First-principles data

crystal & space group & case & theory & calculated band gap [eV] \\
\hline
AlIn3Sb4 & P3m1, trigonal & (11-20) slab, 11.3 Å film & HSE03 & 1.29 \\